K$_2$NaAg$_3$C$_6$N$_6$ (P-31m, no. 162) by DD-RSH-CAM -> calculated max. energy gap near E$_F$ 6.409 eV, calculated energy of the lowest unoccupied state relative to the highest occupied state 6.409 eV
In$_4$GaTe$_5$ (010) (Immm, no. 71), 9.2 Å slab by hybrid DFT (HSE06) -> calculated bandgap 0.0 eV
ReFeP, slab cut parallel to the (010) plane, approximately 8 Å thick by hybrid DFT (HSE06) -> density of states N(E) averaged over approximately E$_F$ ± 0.2 eV 0.289 states/eV per atom, spin polarization near the Fermi level 6.34 %, highest spin magnetic moment among all atomic sites 2.621 μB
TaMoFe$_4$ (P-3m1, no. 164) by DFT (r2SCAN) -> density of states N(E) averaged over approximately E$_F$ ± 0.4 eV 0.987 states/eV per atom, spin polarization near the Fermi level -1.64 %, highest spin magnetic moment among all atomic sites 2.363 μB
MgTa$_2$N$_4$ (Cmcm, no. 63), point defect O$_{N}$ (next to 2 Mg and 2 Ta), sublattice concentration 1/24 by DFT (r2SCAN) -> lattice parameter a 3.013 Å, length of lattice vector b 9.904 Å, lattice constant c 10.36 Å, average distance from the dopant site to its 4 nearest neighbors 2.111 Å, relative change in mean atomic volume -0.642 %
Co$_3$NiCu$_2$ (11-20) (P-6m2, no. 187), 7.4 Å slab by DFT (r2SCAN) -> average nearest-neighbor distance 2.387 Å, slab thickness between the outermost nuclei 6.147 Å, shortest interatomic distance d$_{min}$ 2.341 Å
TaSnS$_4$ (C2/m, no. 12), 2D form, 5 monolayers by rVV10 -> average nearest-neighbor distance 2.505 Å, thickness excluding van der Waals radii 25.78 Å, average interlayer distance d 5.713 Å
Ni$_2$HfGe$_2$ (100) (P4/nmm, no. 129), 5.6 Å slab by DFT (LDA) -> electron work function 4.6 eV